Computed values

## gas-phase dissociation HfMeCl2⁻ → HfCl2⁻ + CH3
ωB97M-V//ωB97X-D3(BJ) results
remark: not checked against measurements
0 K dissociation energy: 2.81 eV